Calculated properties

At the r2SCAN meta-GGA level, VAl3 (vanadium trialuminide) [I4/mmm, tetragonal] (D022 structure, [001] tensile loading, all other stress components relaxed to zero) (remark: run without spin, though a magnetic state lies lower at the highest stress; past the first instability in r2SCAN) shows a strain perpendicular to both the pulling direction and [100] at 32.5% axial extension of -1.8 %.
According to r2SCAN+rVV10, an adsorbed Mo monomer on compressively strained Al(111) (1.5%, biaxial) (remark: a lower site may have been missed; functionals disagree on its spin) has a nearest-neighbour distance to Al at the saddle point for the most facile hop of 2.58 angstrom, a height above the topmost atom of the clean surface at the saddle point of the lowest-barrier hop of 1.94 angstrom and an adatom spin moment magnitude (Hirshfeld) at the lowest-barrier hopping saddle point of 3.51 Bohr magnetons.
According to HISS, interstitial O in amorphous In2O3 (at a site where it rests at charge 0 as a peroxide ion, with O bonded to In at 2.17 Å, In at 2.46 Å, In at 2.46 Å, and O bonded to In at 2.12 Å, In at 2.22 Å, Fermi level at the conduction band minimum, against ½O2) (remark: a learned potential made the glass; not checked against measurements, and a related check on crystals missed; one site in one model; may include the glass's own relaxation) has an E_f (q = -2) of -1.55 eV.
According to HISS, phosphorus on the gallium site (P_Ga) in zinc-blende gallium monophosphide [F-43m, cubic] (μ_tot(q = +2) = 0 μB, μ_tot(q = +1) = 1 μB) (remark: such values missed their lab check) has an emission FWHM at 0 K for electron capture in charge state +2 of 0.14 eV and a 0 K emission peak width (FWHM) for capture of a VBM hole by the +1 charge state of 0.28 eV.
According to ωB97M-V//r2SCAN+rVV10, the reaction Mn* + 2 Cl* + 2 NMe3(g) → Mn vacancy + MnCl2(NMe3)2(g) at a top Mn atom (originally bonded to 5 Cl) on (10-14) MnCl2 (1.58 nm² slab cell) (remark: not checked against measurements) has an energy change of the overall reaction per etched atom of 0.67 eV.
At the rev-vdW-DF2 level, SiH2I2 adsorbed on Si-terminated MnP-type RhSi(011) (axes b < a < c) precovered with 8.2 I per nm² (1.58 nm² cell) (remark: this method missed its lab check on clean surfaces; an adsorbed state may be short-lived; it may split as it lands; it binds differently on the clean surface) shows a change in adsorbate binding energy from the clean surface (positive = weakened, negative = strengthened) of 0.24 eV.
According to r2SCAN + transition-state theory, a-SnO2:H_i (independent structural model 3 with 156 atoms) (remark: a learned potential made the glass; not checked against measurements) has an isotope ratio of diffusion coefficients DH/DD at T = 100 °C of 1.9, an isotope ratio of diffusion coefficients DH/DD at T = 200 °C of 1.6, an isotope ratio of diffusion coefficients DH/DD at T = 300 °C of 1.5 and an isotope ratio of diffusion coefficients DH/DD at T = 400 °C of 1.5.
According to rev-vdW-DF2, the reaction Ir(acac)3* → Ir(CH3C(O)CC(CH3)O)(acac)2* + H* on Ir(211) precovered with 5.5 NH per nm² (1.82 nm² cell, acac: acetylacetonate) (remark: this method missed its lab check on clean surfaces' barriers; the layer rearranges into a higher form than its reference, and a lower one may exist; the search may have missed a lower arrangement of the layer; any barrier to entering the layer is left out) has an apparent activation energy relative to the gas-phase reactant of -0.42 eV.